Computed values

Crystal  Space group  Method  Result
Ge2N2S  I4/mmm  PET-OMAD-S (machine-learned potential)  softest optical mode frequency at q = 0 (negative if unstable) -195.7 1/cm
ZrSi3C4  P-4m2  GFN1-xTB (tight binding)  calculated minimum direct energy gap 1.012 eV
YVSe4  I41/a  r2SCAN-L  formation energy -1.07 eV/atom
MgPtZn  Amm2  BLYP  density of states within about 0.2 eV of the Fermi energy 0.347 states/eV per atom